Calculated properties

Task: estimate the PW91 result for ZnGeN₂ (zinc germanium nitride) (Pmn2₁, no. 31).
Answer: total energy with respect to the Pna21-ordered phase 142.1 meV/atom

Q: What does rev-vdW-DF2 give for ZnSnN2 (Pca21) (remark: doubtful: it includes the strain energy of another functional's geometry)?
A: The total energy with respect to the Pna21-ordered phase is 71.03 meV/atom.